Simulation summary

With DFT-r2SCAN, we obtain for Rh2K9O9 (space group C2/m) an E_f of -1.27 eV atom⁻¹.